Computed values

| formula | symmetry | case | theory | net magnetization [μB/atom] |
|---|---|---|---|---|
| tetragonal CoAlGe (100) surface | P4/nmm | 5.8 Å thin film | SOGGA | 0.07 |